First-principles data

C15H16ClN3O4 (space group P-1) was studied in r2SCAN+rVV10, where its H–N nearest-neighbor distance equals 1.02 angstrom, its C–H nearest-neighbor distance equals 1.07 angstrom, its C–N nearest-neighbor distance equals 1.34 angstrom, its d_NN(C–C) equals 1.36 angstrom and its O–Cl nearest-neighbor distance equals 1.44 angstrom.

Mg2Sn3 (space group Imma) was studied in r2SCAN meta-GGA, where its d_NN(Sn–Sn) equals 2.99 angstrom and its Mg–Sn nearest-neighbor distance equals 3.00 angstrom.

Within r2SCAN+rVV10, Cs2LiScBi2 (space group Ibam) is found to have a Sc–Bi nearest-neighbor distance of 2.93 angstrom, a Li–Bi nearest-neighbor distance of 3.04 angstrom and a Cs–Bi nearest-neighbor distance of 3.86 angstrom.

Within r2SCAN meta-GGA, RbNaHgF6 (space group P312) is found to have a Hg–F nearest-neighbor distance of 2.08 angstrom, a Na–F nearest-neighbor distance of 2.30 angstrom and a Rb–F nearest-neighbor distance of 2.81 angstrom.

Within r2SCAN meta-GGA, RaLa2F8 (space group C2/m) is found to have a La–F nearest-neighbor distance of 2.38 angstrom and a Ra–F nearest-neighbor distance of 2.79 angstrom.

Within r2SCAN+rVV10, Rb6Au2I3Cl (space group C2/m) is found to have a Rb–Cl nearest-neighbor distance of 3.34 angstrom, a Rb–Au nearest-neighbor distance of 3.45 angstrom and a Rb–I nearest-neighbor distance of 3.59 angstrom.

Within r2SCAN meta-GGA, FeCr2SeS3 (space group Cm) is found to have a Cr–S nearest-neighbor distance of 2.36 angstrom, a Fe–S nearest-neighbor distance of 2.42 angstrom and a Cr–Se nearest-neighbor distance of 2.52 angstrom.

Within r2SCAN meta-GGA, CsOsC3O3Cl3 (space group P21/c) is found to have a C–O nearest-neighbor distance of 1.14 angstrom, an Os–C nearest-neighbor distance of 1.88 angstrom, an Os–Cl nearest-neighbor distance of 2.44 angstrom and a Cs–O nearest-neighbor distance of 3.38 angstrom.

Within r2SCAN meta-GGA, Hf3Zr4TaN8 (space group R-3m) is found to have a Ta–N nearest-neighbor distance of 2.23 angstrom, a Hf–N nearest-neighbor distance of 2.24 angstrom and a Zr–N nearest-neighbor distance of 2.30 angstrom.

Within r2SCAN+U+rVV10, ZnFe2Cl8 (space group C2/m) is found to have a Fe–Cl nearest-neighbor distance of 2.15 angstrom and a Zn–Cl nearest-neighbor distance of 2.45 angstrom.

Within r2SCAN+rVV10, Ca3Mg2Sb4 (space group C2/m) is found to have a Mg–Sb nearest-neighbor distance of 2.83 angstrom, a d_NN(Sb–Sb) of 2.87 angstrom and a Ca–Sb nearest-neighbor distance of 3.17 angstrom.

Sr2Cu4AgGe3 (space group P-4m2) was studied in r2SCAN meta-GGA, where its Cu–Ge nearest-neighbor distance equals 2.44 angstrom, its Cu–Ag nearest-neighbor distance equals 2.54 angstrom and its Sr–Cu nearest-neighbor distance equals 3.27 angstrom.

Within r2SCAN meta-GGA, YCo2SiC (space group Cmcm) is found to have a Co–C nearest-neighbor distance of 1.74 angstrom, a Co–Si nearest-neighbor distance of 2.34 angstrom and an Y–C nearest-neighbor distance of 2.55 angstrom.

RbNaSrCl4 (space group P21/m) was studied in r2SCAN+rVV10, where its Na–Cl nearest-neighbor distance equals 2.58 angstrom, its Sr–Cl nearest-neighbor distance equals 2.89 angstrom and its Rb–Cl nearest-neighbor distance equals 3.16 angstrom.

ThI3Cl (space group C2/m) was studied in r2SCAN+rVV10, where its Th–Cl nearest-neighbor distance equals 2.79 angstrom and its Th–I nearest-neighbor distance equals 2.95 angstrom.

Within r2SCAN+rVV10, WSe4At (space group P-1) is found to have a d_NN(Se–Se) of 2.36 angstrom, a W–Se nearest-neighbor distance of 2.54 angstrom and a Se–At nearest-neighbor distance of 2.95 angstrom.